Simulation summary

α-Al₂O₃ [No. 167], Ge atom occupying an Al lattice site next to a Zn atom occupying an Al lattice site, in its lowest form at each charge; DFT-r2SCAN (remark: not checked against measurements); ΔV_rel (q = +1, E_F = E_V): 6.0 Å³; trace of the relaxation volume tensor for q = +1, E_F at the CBM: 13.9 Å³
gaseous SiH(OH)2, name: hydridodihydroxosilicon; binary-encounter-Bethe (BEB) theory on G0W0 levels//ωB97X-D3(BJ) (remark: not checked against measurements); electron-impact TICS at 70 eV: 7.40 Å²; electron-impact TICS at 100 eV: 7.33 Å²; electron-impact TICS at 200 eV: 6.00 Å²; electron-impact TICS at 500 eV: 3.61 Å²; electron-impact TICS at 1000 eV: 2.21 Å²
amorphous In-Zn-O with In:Zn = 1:3, Zn atom (neighbours O at 1.93, 1.99 and 1.99 Å; H at 1.66 Å; nearest metal Zn at 2.82 Å; 1.66 Å from the defect) at an O vacancy holding one H (charge -1; as H on metal; the missing O was bonded to 1 In and 3 Zn; nearest metals In at 1.5 Å, Zn at 1.8 Å, Zn at 1.9 Å, Zn at 2.2 Å and In at 3.3 Å); LAK on r2SCAN geometries (remark: such values missed their lab check; a learned potential made the glass; it may ionize in a larger cell; metals trap two of the electrons, and in HSE06 such forms are almost never as stable as charge +1; the sign means little, as η is near 1); ⁶⁷Zn NMR quadrupolar coupling parameter C_Q: -19.3 MHz; electric-field-gradient (EFG) asymmetry η: 0.93
clean Ta(110), surface Ta atom (bonded to H and 10 Ta, and to C and N of the adsorbate; 0.1 Å above the adsorbate-free surface's top heavy atom) beside reacted SiMe2(NMe2)2 (split into C4H12NSi (on Ta), C2H5N (on Ta) and H (on Ta)), coverage 0.81 per nm²; r2SCAN on r2SCAN+rVV10 geometries (remark: other products may be lower); ground-state Bader charge of Ta: 0.30 e; QTAIM charge of Ta in the presence of the core hole, including the hole's charge: -0.41 e